Computed values

cadmium pyroborate (Cd$_{2}$B$_{2}$O$_{5}$) (P$\bar{1}$, #2), Zn$_{Cd}$ center (site 2 of 2), on 1 of 8 sublattice sites | hybrid DFT (HSE06) | calculated widest gap near the Fermi level: 4.454 eV | calculated gap between filled and empty levels: 4.454 eV
(11$\bar{2}$0)-oriented ordered Zr$_{0.5}$Ti$_{0.5}$As surface (P$\bar{3}$m1, #164), film 5.5 angstroms in thickness | DFT (LDA) | density of states within about 0.2 eV of the Fermi level: 0.619 states/eV per atom
AlLa$_{3}$O (Pm$\bar{3}$m, #221), V$_{La}^{0}$ center, supercell of 40 atoms | DFT (r2SCAN) | density of states within about 0.4 eV of the Fermi level: 0.622 states/eV per atom
RuV$_{7}$ (Im$\bar{3}$m, #229) | HISS | density of states within about 0.4 eV of the Fermi level: 1.034 states/eV per atom
AmRbCO$_{5}$ (P6$_{3}$/mmc, #194), Hf$_{Am}$ center, on 1 of 6 sublattice sites | PBEsol+U | net spin moment of the cell: 20.12 μB | largest spin moment on one atom: 3.367 μB
K$_{3}$H$_{2}$F (P$\bar{3}$m1, #164) | DFT (r2SCAN) | bulk modulus: 20 GPa
B11 TiAg (P4/nmm), Y substituting for Ti, 1 in 16 | TPSS (remark: doubtful: it includes the strain energy of another functional's geometry) | substitution energy: 0.84 eV
Al$_{4}$In$_{4}$P$_{7}$As (P2, #3), Sn$_{P}$ center (site 3 of 5), on 1 of 14 sublattice sites | DFT (r2SCAN) (remark: doubtful) | net spin moment of the cell: 0.332 μB | largest spin moment on one atom: 0.087 μB
Ag$_{3}$Zr$_{3}$S$_{8}$ (R$\bar{3}$m, #166), Hf$_{Zr}$ center, on 1 of 6 sublattice sites | DFT (r2SCAN) (remark: doubtful: the cells may differ in a second way, such as a distortion that only some of them made, so their differences needn't come from the stated change) | density of states within about 0.4 eV of the Fermi level: 0.253 states/eV per atom
CrRbCl$_{3}$ (C2/c, #15), Fe$_{Cr}$ center (site 2 of 2), on 1 of 8 sublattice sites | r²SCAN+rVV10 (remark: not the ground state) | net spin moment of the cell: 32 μB | largest spin moment on one atom: 3.614 μB
CuBa$_{2}$O$_{3}$ (Immm, #71), Y$_{Ba}$ center, 10% Y-doped | DFT (r2SCAN) | lattice constant a: 3.701 Å | lattice constant b: 4.040 Å | lattice constant c: 13.38 Å | mean distance from the doped site to its 7 nearest neighbours: 2.437 Å | change in volume per atom: -2.042 %
(0 1 0)-oriented Zn$_{5}$Sc$_{6}$Si surface (Cmmm, #65), film 7.0 angstroms in thickness | hybrid DFT (HSE06) | calculated band gap: 0.00 eV
FeCa$_{3}$N$_{3}$ (Cmcm, #63) | DFT (PBEsol) | lowest optical phonon at the zone centre (negative if imaginary): 115.1 cm⁻¹
(1 0 0)-oriented Al$_{2}$BP$_{2}$As surface (I$\bar{4}$m2, #119), film 3.6 angstroms in thickness | r²SCAN+D4+SOC | surface energy: 0.77 J/m²
ordered In$_{0.5}$Ga$_{0.5}$S (I4/mcm, #140), S$_{i}^{0}$ center, supercell of 32 atoms | DFT (PBEsol) | density of states within about 0.4 eV of the Fermi level: 0.118 states/eV per atom
PdNb$_{2}$Si$_{2}$ (P4/mbm, #127) | r²SCAN+SOC | density of states within about 0.2 eV of the Fermi level: 0.535 states/eV per atom